Simulation summary

[r2SCAN meta-GGA] InRhSm (space group No. 189): reflection dip wavelength λ_dip = 650 nm, reflectivity at the dip = 47 %
[r2SCAN meta-GGA] Ti5Ni4Ir (space group P4/mmm): reflection dip wavelength λ_dip = 610 nm, reflectivity at the dip = 38 %
[r2SCAN meta-GGA] Y3Pt12Zn (space group P4/mmm): reflection dip wavelength λ_dip = 720 nm, reflectivity at the dip = 47 %
[r2SCAN meta-GGA] C₂CoLa (space group No. 38): reflection dip wavelength λ_dip = 670 nm, reflectivity at the dip = 39 %